compound	symmetry	system	functional	result
Ca<sub>2</sub>Ti<sub>2</sub>SO<sub>5</sub>	#42	-	MACE-MPA-0 (machine-learned potential)	elastic Debye temperature 507.5 K
PtPdS<sub>4</sub>	#14	neutral sulfur vacancy defect (VS) (next to 2 Pd and 1 S), 24-atom supercell	optB88-vdW	theoretical widest gap near the Fermi level 0.234 eV; theoretical gap between filled and empty levels 0.065 eV